First-principles data

FeGeF₄ [#15] / r2SCAN+U+rVV10 / magnetic moment: 0.0 μB/atom
Ba₂ReO₃N [#63] / r2SCAN / magnetic moment: 0.1 μB/atom